Computed values

Within RPBE, Bi at the Cu Σ3 (112)[1-10] symmetric tilt GB (fcc) (areal solute density 1/0.63 nm⁻²) (remark: the same calculation in r2SCAN missed its lab check) is found to have an E<sub>seg</sub>,min (from a bulk Cu substitutional site, negative if bound) of -0.59 eV.